compound; symmetry; case; functional; remark; result
conversion of Al(CH₃CH(CH₂)CH₃)2* and RhCl₃* into Al(CH₃CH(CH₂)CH₃)2Cl* and RhCl₂* on aluminum/rhodium-terminated RhAl(110); -; -; RPBE//rev-vdW-DF2; -; activation energy E_a (reference: reactants adsorbed separately) 0.31 eV
the aqueous cleavage of the Si-Br bond of Si(SiH3)3-Br (a cluster model of silicon after a halogen's etch) by water (helped by H3PO4); -; 3 further explicit waters, etchant at 1 mol/L, an alternative to the lowest path found, direct path with no adduct; ωB97M-V/C-PCM//B3LYP-D4; this method missed its lab check; effective activation Gibbs energy at 25 °C (maximum rise above the lowest preceding minimum, reactants included) 65.2 kJ mol⁻¹
Hf(NH₂)Cl adsorbed on the Hf/N-terminated HfN(100) surface; -; -; optB88-vdW//rev-vdW-DF2; "the same calculation in rev-vdW-DF2 missed its lab check; the program warned about an electronic state"; formation energy referenced to solid Hf and gas-phase HCl, NH₃ and H₂ -3.65 eV
Si(100)-(2×1):H with H–Si–Si–H dimers; -; "O atom (in C2H4O2; bonded to C, and to Si of the surface) of reacted acetic acid (inserted into a surface Si-Si bond), surface coverage 0.85 nm⁻²"; r2SCAN on r2SCAN+rVV10 geometries; other products may be lower; "ground-state Bader charge of O -1.41 e; Bader charge of O with the core hole (hole charge included) -0.82 e; screening electrons gained by the adsorbate with the core hole (Bader count, which overstates charge transfer) 0.30"
NH₂O⁻-induced Si–Si cleavage of SiH(SiH₃)₂-SiH₃ in water (cluster model for Si); -; with 3 extra explicit water molecules and 1 M etchant, via an associative route; r2SCAN-D4/SMD//B3LYP-D4; this method missed its lab check; "effective activation Gibbs energy at 25 °C (maximum rise above the lowest preceding minimum, reactants included) 71.7 kJ mol⁻¹; common logarithm of the transition-state theory (TST) rate per bond per second in 1 molar etchant at 25 °C 0.2"
an O vacancy with added H near the interface of amorphous HfO2 on amorphous In2O3; -; 6.5 Å into the amorphous In2O3 from interface 1; HISS; "one site in one model; one charge is only metastable; the glass itself may hold the carrier; the passivant doesn't stay bonded at the defect; a nearby site is lower; a lower state of another sort isn't counted; its depth differs with its charge; the same calculation in HSE06 missed its lab check"; E_t − E_v (+3/+1), a-In₂O₃ 3.35 eV
InGaZnO₄ (amorphous, quench rate = 270 K/ps); -; "In atom (bonded to 5 O; 2.72 Å from the defect) at interstitial H (charge +1; as a hydroxyl; nearest metals Ga at 2.5 Å, In at 2.7 Å, Zn at 3.0 Å, In at 3.2 Å and Ga at 3.6 Å)"; DFT (r2SCAN); "not checked against measurements; a learned potential made the glass; without the cell's charged background, about 0.2 eV higher per unit of positive charge; with the core hole its sign may differ"; "initial-state chemical shift of the In 1s binding energy from its mean in the defect-free film 0.18 eV; initial-state contribution to the In 1s binding energy shift, referenced to the same atom with no defect present 0.21 eV"
clean InP(111)A-2×2; -; "reaction Zn(C2H5)2(g) → ZnC2H5* + C2H5* (dissociative adsorption; ZnC2H5 goes to the P atom and C2H5 to the In atom) at two bonded surface atoms (bare In and bare P), 1.80 nm² cell"; r2SCAN+rVV10; -; "Zn-P bond length of the newly formed bond in the product 2.40 angstrom; C-In bond length of the newly formed bond in the product 2.20 angstrom"
platinum; No. 225; H adatom on the (111) surface, (332) vicinal, no reconstruction, step B (close-packed, triangular microfacet), 12.8 Å terraces, 1 H/8.3 Å of step; RPBE on rescaled PBEsol geometries; "not checked against measurements; a single point with large forces left, so relaxing it would change the energy; the binding is too near zero to tell its sign"; "energetic preference for the best step site over the best terrace site (positive for accumulation at steps) -0.01 eV; ΔE_step per unit step length (H, terrace → step) 2 meV/Å; log₁₀ of the step/terrace Boltzmann population ratio per site at 25 °C (lowest-energy site of each, dilute limit) -0.2; log₁₀ of the step/terrace Boltzmann population ratio per site at 200 °C (lowest-energy site of each, dilute limit) -0.1; log₁₀ of the step/terrace Boltzmann population ratio per site at 400 °C (lowest-energy site of each, dilute limit) -0.1"
La-doped 180° (100) domain wall (La on the Hf site) in the polar orthorhombic Pca2_1 phase of HfO₂; -; tetragonal mode preserved across the wall, polar layers in registry, charge state -1, defect at (0, 0, 0) in the nonpolar parent cell, one defect per 51 Å² of wall; LDA on r2SCAN+rVV10 geometries; "not checked against measurements; uncorrected for its images' field, which can attract the wall"; magnitude of the energy change of the defect from one domain to the other 0.006 eV
SiCl₂N(CH₃)₂* ⟶ SiClN(CH₃)₂* + Cl* dissociation on the mixed Ru/Si-terminated (110) facet of RuSi (CsCl type); -; -; r2SCAN+rVV10//rev-vdW-DF2; not checked against measurements; energy change of the surface reaction, each species adsorbed on its own 0.32 eV
amorphous In-Ga-Zn oxide (In:Ga:Zn = 5:1:6); -; "In atom (bonded to 5 O; 2.95 Å from the defect) at interstitial H (charge -1; as H on metal; nearest metals Zn at 1.7 Å, Zn at 1.8 Å, In at 2.6 Å, In at 2.9 Å and Ga at 3.0 Å)"; DFT (r2SCAN); "such values missed their lab check, which had only other elements; a learned potential made the glass; usually not the lowest form at this charge"; "indium-115 quadrupolar coupling C_Q 329 MHz; quadrupolar asymmetry parameter η_Q 0.30"